| Crystal | Space group | System | Theory | Volume [Å3/atom] |
|---|---|---|---|---|
| Mg2Sc6O | Fm-3m | ε_biax = -1.2% in the (001) plane | DFT (r2SCAN) | 21 |